First-principles data

At the r²SCAN on HSE06 geometries level, a vanadium dopant on a Si site paired with a F dopant on a C site in 4H-SiC (4H polytype, charge -1, spin 3/2, on the hexagonal site of Si and the quasi-cubic site of C, about Cs symmetry, nucleus: Si with 4 C at 1.84 to 1.91 Å, 3.17 Å from the atom with the most spin, mean of 2 alike) (remark: the isotropic part lacks core polarization) shows a ²⁹Si Fermi contact term of -9.16 MHz and an anisotropic ²⁹Si hyperfine constant b (A∥ = a + 2b) of -0.71 MHz.
According to PBEsol on HSE06 geometries, O in an interstitial position paired with a substitutional Te atom in Si-I (charge +1, spin 1/2, about Cs symmetry, nucleus: Si with 4 Si at 2.35 to 2.36 Å, 3.63 Å from the atom with the most spin, mean of 2 alike) (remark: probably depends on the cell's size; rough, as it's sensitive to the k-mesh; the isotropic part lacks core polarization) has a ²⁹Si Fermi contact term of -12.5 MHz and an anisotropic ²⁹Si hyperfine constant b (A∥ = a + 2b) of -0.44 MHz.
At the PBEsol on HSE06 geometries level, K in an interstitial position paired with a C dopant on an O site in quartz (SiO2) [#154] (charge 0, spin 1/2, about C1 symmetry, nucleus: Si with 3 O at 1.61 to 1.65 Å and 1 C at 1.84 Å, part of the defect, 1.84 Å from the atom with the most spin) (remark: the isotropic part lacks core polarization) shows a ²⁹Si Fermi contact term of 39.0 MHz and an anisotropic ²⁹Si hyperfine constant b (A∥ = a + 2b) of -1.59 MHz.
At the r²SCAN on HSE06 geometries level, a Si antisite on the N site paired with a Mg dopant on a Si site in beta-Si3N4 (charge -2, spin 1/2, on the N site with 3 Si at a mean 1.74 Å, about Cs symmetry, nucleus: Si with 2 Si at 2.21 Å and 1 Mg at 2.46 Å, part of the defect and with the most spin) (remark: the isotropic part lacks core polarization) shows a ²⁹Si Fermi contact term of -69.6 MHz and an anisotropic ²⁹Si hyperfine constant b (A∥ = a + 2b) of -71.5 MHz.
According to r²SCAN on HSE06 geometries, a Ga dopant on a Si site paired with a Ga dopant on a Si site in zinc-blende SiGe (an ordered alloy, charge -1, spin 1/2, about C2v symmetry, nucleus: Si with 4 Ge at 2.39 to 2.41 Å, 4.58 Å from the atom with the most spin, mean of 4 alike) (remark: the cell is far too small for this state; the isotropic part lacks core polarization) has a ²⁹Si Fermi contact term of 1.57 MHz and an anisotropic ²⁹Si hyperfine constant b (A∥ = a + 2b) of -0.85 MHz.